Calculated properties

- a-C:H (19 at.% H, 2.819 g/cc): r2SCAN+rVV10 (remark: a learned potential made the glass; the glass is under strong stress) harmonic specific heat at 500 K 1.32 J/(g K), harmonic specific heat at 600 K 1.54 J/(g K)
- a-AlON (45.5 at.% Al, 27.3 at.% O and 27.3 at.% N): r2SCAN+rVV10 (remark: a learned potential made the glass) harmonic specific heat at 500 K 1.01 J/(g K), harmonic specific heat at 600 K 1.06 J/(g K)
- amorphous gallium germanium tungsten oxide (Ge/(Ga+Ge+W) = 0.3, W/(Ga+Ge+W) = 0.2): r2SCAN+rVV10 (remark: a learned potential made the glass) harmonic specific heat at 500 K 0.511 J/(g K), harmonic specific heat at 600 K 0.532 J/(g K)
- amorphous silicon boron phosphorus oxide (B/(Si+B+P) = 0.23, P/(Si+B+P) = 0.19): r2SCAN+rVV10 (remark: a learned potential made the glass) harmonic specific heat at 500 K 1.00 J/(g K), harmonic specific heat at 600 K 1.08 J/(g K)
- a-Si:H (46 at.% H, 1.704 g/cc): r2SCAN+rVV10 (remark: a learned potential made the glass) harmonic specific heat at 500 K 1.19 J/(g K), harmonic specific heat at 600 K 1.26 J/(g K)
- amorphous aluminum silicon potassium oxide (Si/(Al+Si+K) = 0.39, K/(Al+Si+K) = 0.1): r2SCAN+rVV10 (remark: a learned potential made the glass) harmonic specific heat at 100 K 0.279 J/(g K), harmonic specific heat at 150 K 0.433 J/(g K), harmonic specific heat at 200 K 0.562 J/(g K), harmonic specific heat at 250 K 0.670 J/(g K), harmonic specific heat at 300 K 0.758 J/(g K), harmonic specific heat at 400 K 0.888 J/(g K)
- amorphous Nb67Ta33 oxide: r2SCAN+rVV10 (remark: a learned potential made the glass) harmonic specific heat at 500 K 0.474 J/(g K), harmonic specific heat at 600 K 0.492 J/(g K)
- a-Te-Ga-Sb (26 at.% Ga and 20 at.% Sb, balance Te): r2SCAN+rVV10 (remark: a learned potential made the glass) harmonic specific heat at 100 K 0.177 J/(g K), harmonic specific heat at 150 K 0.200 J/(g K), harmonic specific heat at 200 K 0.209 J/(g K), harmonic specific heat at 250 K 0.214 J/(g K), harmonic specific heat at 300 K 0.217 J/(g K), harmonic specific heat at 400 K 0.220 J/(g K)
- amorphous Ta34Zr30Y20Sc16 oxide: r2SCAN+rVV10 (remark: a learned potential made the glass) harmonic specific heat at 100 K 0.158 J/(g K), harmonic specific heat at 150 K 0.241 J/(g K), harmonic specific heat at 200 K 0.305 J/(g K), harmonic specific heat at 250 K 0.352 J/(g K), harmonic specific heat at 300 K 0.387 J/(g K), harmonic specific heat at 400 K 0.431 J/(g K)
- amorphous silicon phosphorus titanium boron oxide (P/(Si+P+Ti+B) = 0.16, Ti/(Si+P+Ti+B) = 0.15, B/(Si+P+Ti+B) = 0.11): r2SCAN+rVV10 (remark: a learned potential made the glass; the cells have voids) harmonic specific heat at 100 K 0.272 J/(g K), harmonic specific heat at 150 K 0.418 J/(g K), harmonic specific heat at 200 K 0.540 J/(g K), harmonic specific heat at 250 K 0.642 J/(g K), harmonic specific heat at 300 K 0.729 J/(g K), harmonic specific heat at 400 K 0.861 J/(g K)
- amorphous Fe77B23: r2SCAN (remark: a learned potential made the glass) harmonic specific heat at 100 K 0.231 J/(g K), harmonic specific heat at 150 K 0.334 J/(g K), harmonic specific heat at 200 K 0.397 J/(g K), harmonic specific heat at 250 K 0.437 J/(g K), harmonic specific heat at 300 K 0.464 J/(g K), harmonic specific heat at 400 K 0.496 J/(g K)
- a-HfScAlON (28.2 at.% Hf, 7.3 at.% Sc, 4.8 at.% Al, 29.8 at.% O and 29.8 at.% N): r2SCAN+rVV10 (remark: a learned potential made the glass) harmonic specific heat at 100 K 0.120 J/(g K), harmonic specific heat at 150 K 0.179 J/(g K), harmonic specific heat at 200 K 0.227 J/(g K), harmonic specific heat at 250 K 0.263 J/(g K), harmonic specific heat at 300 K 0.290 J/(g K), harmonic specific heat at 400 K 0.325 J/(g K)